DFT results

CuAlHfTiO6 in R3 by MACE-MPA-0 (machine-learned potential) -> ΔE_f -2.8 eV per atom
MgMn6SnGe5 in P-6m2 by DFT (r2SCAN) -> ΔE_f -0.1 eV per atom
ordered Sc0.6Al0.2In0.2N in Cm by DFT (PBEsol) -> ΔE_f -1.4 eV per atom
SnO2 (tin dioxide) in P3121 by DFT (r2SCAN) (remark: doubtful: it includes the strain energy of another functional's geometry) -> ΔE_f -1.5 eV per atom; vs experiment: SnO2 (rutile, P42/mnm): formation enthalpy -138.8 kcal/mol
YGaAlN3 in Cm by DFT (r2SCAN) -> ΔE_f -1.3 eV per atom
WMo3S8 in Pm, sheet, 1 layer by PBE+D3(BJ) -> ΔE_f -0.9 eV per atom
SnPb3Ge4 in Amm2 by PET-MAD-S 1.6 (machine-learned potential) -> ΔE_f 0.2 eV per atom
SnHfO3 in R-3, two-dimensional (2D) nanosheet, 1 monolayer by SevenNet-l3i5 (machine-learned potential) (remark: doubtful: it includes the strain energy of another functional's geometry) -> ΔE_f -2.6 eV per atom
ScAlO3 (scandium aluminate) in Cm by DFT (PBEsol) -> ΔE_f -3.2 eV per atom
NaAlGe in P4/nmm by MS2 (remark: doubtful: it includes the strain energy of another functional's geometry) -> ΔE_f -0.2 eV per atom
InSb3Se4Te2, two-dimensional (2D) nanosheet by DFT (PBE) (remark: doubtful: it includes the strain energy of another functional's geometry) -> ΔE_f -0.2 eV per atom
β-germanium nitride by DFT (r2SCAN) (remark: doubtful: it includes the strain energy of another functional's geometry) -> ΔE_f -0.2 eV per atom; vs experiment: Ge3N4 (phase not stated): formation enthalpy -15.7 kcal/mol (298 K)
wurtzite indium nitride in P63mc by DFT (PBEsol) -> ΔE_f -0.1 eV per atom; vs experiment: formation enthalpy -4.8 kcal/mol, or -0.104 eV/atom (298 K)
Sc2GaN3 in P-3m1 by PET-MAD-S 1.6 (machine-learned potential) -> ΔE_f -1.5 eV per atom
AuCdSn2 in P-3m1 by DFT (PBEsol) -> ΔE_f -0.1 eV per atom
HfSi3O8 in Immm by LAK (remark: doubtful: it includes the strain energy of another functional's geometry) -> ΔE_f -2.9 eV per atom
MgIn3 in I4/mmm by PET-OMat-S (machine-learned potential) -> ΔE_f -0.1 eV per atom
Sn4P3 in R-3m by PBE+D3 -> ΔE_f 0.0 eV per atom
In2Ga3AlN6 in Cm by RPBE (remark: doubtful: it includes the strain energy of another functional's geometry) -> ΔE_f -0.2 eV per atom
WCrN2 in R3 by optB86b-vdW (remark: doubtful: it includes the strain energy of another functional's geometry) -> ΔE_f -0.5 eV per atom
SnGeSb4Se8, sheet by DFT (r2SCAN) (remark: doubtful: it includes the strain energy of another functional's geometry) -> ΔE_f -0.2 eV per atom
W2Nb2Se3STe4 in P3m1 by rVV10 -> ΔE_f -0.4 eV per atom
LaYAl2O6 in R32 by WC (remark: doubtful: it includes the strain energy of another functional's geometry) -> ΔE_f -3.4 eV per atom
TiZr2SnS8 in C2/m by DFT (PBEsol) -> ΔE_f -1.2 eV per atom
ordered Zr0.5Ti0.5Si2 in Amm2 by DFT (PBE) (remark: doubtful: it includes the strain energy of another functional's geometry) -> ΔE_f -0.6 eV per atom
Ta2O5 in Pmmn by SevenNet-0 (machine-learned potential) -> ΔE_f -2.9 eV per atom; vs experiment: Ta2O5 (phase not stated): formation enthalpy -486 kcal/mol (298 K)
monoclinic sodium hydroxide in P21/m by DFT (r2SCAN) -> ΔE_f -1.5 eV per atom; vs experiment: NaOH (Cmcm): formation enthalpy -425.61 kJ/mol (298.15 K)
Bi4PO4Cl in C2/m by vdW-DF-C09 (remark: doubtful: it includes the strain energy of another functional's geometry) -> ΔE_f -1.0 eV per atom
ScAl4InN6 in Cm by vdW-DF-cx -> ΔE_f -1.3 eV per atom
SrSbSe2F in P4/nmm by PBEsol+D3(BJ) (remark: doubtful: it includes the strain energy of another functional's geometry) -> ΔE_f -1.8 eV per atom
K2WBrCl5 in I4mm by DFT (PBE) -> ΔE_f -1.3 eV per atom
SrZn2Sb2 in P-3m1 by PET-OMat-S (machine-learned potential) -> ΔE_f -0.5 eV per atom